[r²SCAN] Pu2FrF8 [No. 12]: formation energy from the elements = -3.88 eV/atom
[r²SCAN] AgPd2Y [No. 123]: formation energy from the elements = -0.68 eV/atom
[r²SCAN] ZnCs2Ge2O6 [No. 20]: formation energy from the elements = -1.90 eV/atom
[r²SCAN] Ti4Fe3Ni [Pmmm]: formation energy from the elements = -0.26 eV/atom
[r²SCAN] FeNaCs2H6 [No. 164]: formation energy from the elements = -0.20 eV/atom
[r²SCAN] PtNb4Ti4 [No. 69]: formation energy from the elements = -0.22 eV/atom
[r²SCAN] hexagonal AlPdTb: formation energy from the elements = -0.92 eV/atom
[r²SCAN] NpMgCsF6 [No. 74]: formation energy from the elements = -3.75 eV/atom
[r2SCAN+rVV10] VRhSe4 [No. 2]: formation energy from the elements = -0.60 eV/atom
[r²SCAN] AcAlPuO6 [P312]: formation energy from the elements = -3.12 eV/atom
[r²SCAN] Mn2TmGe2 [No. 139]: formation energy from the elements = -0.55 eV/atom
[r²SCAN] NiRuZnSn [F-43m]: formation energy from the elements = -0.10 eV/atom
[r2SCAN+rVV10] AgLaTe2 [No. 113]: formation energy from the elements = -1.15 eV/atom
[r2SCAN+U] RhMnAsO6 [No. 163]: formation energy from the elements = -1.39 eV/atom
[r²SCAN] GaPt3Ti2 [No. 10]: formation energy from the elements = -0.88 eV/atom
[r²SCAN] BiSc2N [No. 129]: formation energy from the elements = -1.44 eV/atom
[r2SCAN+rVV10] CeLiCsBr6 [No. 163]: formation energy from the elements = -1.82 eV/atom
[r²SCAN] PtFe3Ta2 [No. 194]: formation energy from the elements = -0.21 eV/atom
[r²SCAN] BaCuGa [P213]: formation energy from the elements = -0.34 eV/atom
[r²SCAN] Cu2CaO4 [No. 141]: formation energy from the elements = -1.36 eV/atom
[r²SCAN] PdMg3 [No. 62]: formation energy from the elements = -0.40 eV/atom
[r²SCAN] In9Au2Sr3 [No. 71]: formation energy from the elements = -0.49 eV/atom
[r²SCAN] Sr2MgSnO5 [Cmc21]: formation energy from the elements = -2.61 eV/atom
[r2SCAN+rVV10] Sc2MnRb3Se6 [No. 12]: formation energy from the elements = -1.56 eV/atom